RPBE//rev-vdW-DF2 predicts that the reaction Ru(acac)3* + H* → Ru(acac)2* + Hacac* on Ru(10-11) (Hacac: acetylacetone (enol), acac: acetylacetonate) (remark: close to its periodic image, so may depend on the cell's size; the saddle is only one stage's, and another may be higher; the barrier may be far too high, as the path may not begin at the reactant's lowest pose; DFT didn't follow the whole path) has an activation energy relative to the separately adsorbed reactants of 1.36 eV. RPBE//rev-vdW-DF2 gives the reaction NiCp(NO)* + H* → Ni(NO)* + CpH* on Ni/Si-terminated NiSi(111) (remark: the path may rise further; a lower path, on which other bonds change too, may exist; only an estimate, as no saddle converged; further bonds break past the saddle) an activation energy relative to the separately adsorbed reactants of 1.82 eV. optB88-vdW//rev-vdW-DF2 gives the reaction MoH2(EtCp)2* + O* → MoH2(EtCp)* + cyclo[C(CH2CH3)(O)CHCHCHCH]* on Mo(110) (remark: the same calculation in rev-vdW-DF2 missed its lab check; the saddle is only one stage's, and another may be higher; the barrier may be too low, as DFT didn't follow the whole path; DFT didn't follow the whole path) an activation energy relative to the separately adsorbed reactants of 1.96 eV. r2SCAN+rVV10//rev-vdW-DF2 gives the reaction CH3CH(CH3)O* + N2H4* → CH3CH(CH3)OH* + NH2NH* on N/Ti-terminated TiN(100) (remark: the same calculation in rev-vdW-DF2 missed its lab check; a lower minimum lies just before the saddle; the top lies below the separated reactants or products) an activation energy relative to the separately adsorbed reactants of 0.44 eV. r2SCAN+rVV10//rev-vdW-DF2 gives the reaction TiCl4* + H* → TiCl3* + HCl* on Si/Ti-terminated C54-TiSi2(131) (axes a < b < c) (remark: the same calculation in rev-vdW-DF2 missed its lab check; only an estimate, as no saddle converged; a reactant or product has no intact minimum) an activation energy relative to the separately adsorbed reactants of 1.20 eV. optB88-vdW//rev-vdW-DF2 predicts that the reaction Rh(Cp)* + O* → Rh(cyclo[CCHCHCHCH])* + OH* on Rh(211) (remark: the same calculation in rev-vdW-DF2 missed its lab check) has an activation energy relative to the separately adsorbed reactants of 1.26 eV. optB88-vdW//rev-vdW-DF2 predicts that the reaction NH* + O* → OH* + N* on Si-terminated CoSi$_2$(111) (remark: the same calculation in rev-vdW-DF2 missed its lab check) has an activation energy relative to the separately adsorbed reactants of 0.58 eV. rev-vdW-DF2 gives the reaction CHCHCCCH2CHC* + O* → CCHCH2CCCHC* + OH* on Ir(111) (remark: this method missed its lab check; a much lower path may exist) an activation energy relative to the separately adsorbed reactants of 1.72 eV. RPBE//rev-vdW-DF2 gives the CH$_3$CH$_2$OH + Cl → CH$_3$CH$_2$O + HCl reaction with all species adsorbed on Co(0001) an activation energy relative to the separately adsorbed reactants of 1.21 eV. optB88-vdW//rev-vdW-DF2 gives TaI$_5$* + Al* → TaI$_4$* + AlI* on Al-terminated Al$_3$Ta(110) (remark: the same calculation in rev-vdW-DF2 missed its lab check; close to its periodic image, so may depend on the cell's size) an activation energy relative to the separately adsorbed reactants of 0.04 eV. rev-vdW-DF2 predicts that the elementary step NH$_3$(ads) + F(ads) → NH$_2$(ads) + HF(ads) on θ-CuAl$_2$(001) with Al termination (remark: this method missed its lab check) has an activation energy relative to the separately adsorbed reactants of 1.63 eV. optB88-vdW//rev-vdW-DF2 predicts that the conversion of the adsorbates Al(CH$_3$CH(CH$_2$)CH$_3$)3F and RhF$_5$ into the adsorbates Al(CH$_3$CH(CH$_2$)CH$_3$)2F and Rh(CH$_3$CH(CH$_2$)CH$_3$)F$_5$ on RhAl(110) terminated by a mixed Al–Rh layer (remark: the same calculation in rev-vdW-DF2 missed its lab check; a lower path, on which other bonds change too, may exist; only an estimate, as no saddle converged; a reactant or product has no intact minimum) has an activation energy relative to the separately adsorbed reactants of 2.16 eV. rev-vdW-DF2 gives the elementary step Al(C2H5)3I* + TiI3* → Al(C2H5)2I* + Ti(C2H5)I3* on Al-terminated Al3Ti(110) (remark: this method missed its lab check; the barrier may be too low, as DFT didn't follow the whole path) an activation energy relative to the separately adsorbed reactants of 0.58 eV. RPBE//rev-vdW-DF2 predicts that the reaction Al(C2H5)* + H* → Al* + C2H6* on Al-terminated γ-TiAl(110) has an activation energy relative to the separately adsorbed reactants of 2.11 eV. RPBE//rev-vdW-DF2 gives the *Ta(CH$_3$)$_2$NCl$_2$ + *H → *Ta(CH$_3$)NCl$_2$ + *CH$_4$ step over N-terminated ε-phase TaN(10-11) (remark: a lower path, on which other bonds change too, may exist; a much lower path may exist) an activation energy relative to the separately adsorbed reactants of 1.70 eV. r2SCAN+rVV10//rev-vdW-DF2 predicts that the C$_2$H$_5$ + O → CH$_3$CH + OH reaction with all species adsorbed on W(110) (remark: the same calculation in rev-vdW-DF2 missed its lab check) has an activation energy relative to the separately adsorbed reactants of 1.43 eV. RPBE//rev-vdW-DF2 gives the surface reaction SiCH3* + H* → CH4* + Si* on the Co/Si-terminated CoSi(100) surface an activation energy relative to the separately adsorbed reactants of 1.68 eV. rev-vdW-DF2 gives the reaction Ni(Cp)* + H* → Ni* + CpH* on Si-terminated NiSi2(111) (remark: this method missed its lab check; the saddle is only one stage's, and another may be higher; DFT didn't follow the whole path) an activation energy relative to the separately adsorbed reactants of 1.34 eV. optB88-vdW//rev-vdW-DF2 predicts that the MoO(OH)Br$_2$(a) + H(a) → MoOBr$_2$(a) + H$_2$O(a) reaction on the Si-terminated (10-11) slab of hexagonal MoSi$_2$ (remark: the same calculation in rev-vdW-DF2 missed its lab check; only an estimate, as no saddle converged) has an activation energy relative to the separately adsorbed reactants of 1.27 eV.